{"compound": "monoclinic HfO2", "system": "Se on the O site (Se_O), charge +2, on the O site with 3 Hf at 2.04 to 2.14 Å, atom: O with 1 Se at 1.92 Å and 3 Hf at 2.13 to 2.25 Å, 1.9 Å from the defect", "method": "HSE06 ΔSCF on r2SCAN geometries", "remark": "such values missed their lab check", "oxygen 1s core-electron binding energy minus its value at the same site in the defect-free lattice [eV]": 1.66, "O 1s BE shift referenced to the mean over O sites in the pristine host [eV]": 1.40}